Calculated properties

When gaseous CoCp(CO)(NCMe) (name: (acetonitrile)(carbonyl)(cyclopentadienyl)cobalt) is calculated with binary-encounter-Bethe (BEB) theory on G0W0 levels//ωB97X-D3(BJ) (remark: not checked against measurements; a ground state's spin is unsure), the total ionisation cross section σ_ion for 8 eV electrons is 0.593 Å², the total ionisation cross section σ_ion for 10 eV electrons is 1.62 Å², the total ionisation cross section σ_ion for 12 eV electrons is 2.68 Å², the total ionisation cross section σ_ion for 15 eV electrons is 5.00 Å², the total ionisation cross section σ_ion for 20 eV electrons is 10.1 Å² and the total ionisation cross section σ_ion for 30 eV electrons is 18.0 Å².
We ran HSE06 on r2SCAN geometries on a Ga atom (bonded to 6 O; 3.72 Å from the defect) at an O vacancy with one H 3.3 Å away (charge -1; as H on metal; the missing O was bonded to 1 In and 2 Ga; the metals nearest to the vacant site are In at 1.5 Å, Ga at 1.7 Å, Ga at 2.7 Å, Ga at 3.5 Å and In at 3.7 Å) in a-InGaO (In:Ga = 1:1) (remark: such values missed their lab check; a learned potential made the glass; metals trap two of the electrons, and in HSE06 such forms are almost never as stable as charge +1) and found that its gallium-71 quadrupolar coupling C_Q is -18.0 MHz.